DFT results

crystal; symmetry; system; functional; remark; smallest-magnitude principal value of the ⁹¹Zr hyperfine tensor [MHz]; zirconium-91 principal hyperfine coupling (intermediate in magnitude) [MHz]; A(⁹¹Zr) principal value (largest in magnitude) [MHz]
monoclinic ZrO2; -; (F_O + Ga_Zr) complex, charge +1, spin 1/2, on the O site with 3 Zr at a mean 2.09 Å, about C1 symmetry, nucleus: Zr with 7 O at 2.04 to 2.33 Å, 2.33 Å from the atom with the most spin; HSE06; "a lower, rearranged state exists; the isotropic part is numerically unsure by about 3 MHz; the isotropic part lacks core polarization"; 6.70; 7.14; 8.07
HfZrO4; Pc; Al on Hf's site next to Ga on Hf's site, polar orthorhombic phase, Hf and Zr in alternate (001) planes, charge -1, spin 1/2, about C1 symmetry, nucleus: Zr with 7 O at 2.05 to 2.34 Å, 3.5 Å from the atom with the most spin; HSE06; "this charge is never the stable one; the isotropic part is numerically unsure by about 3 MHz; the isotropic part lacks core polarization"; 2.35; 3.19; 3.57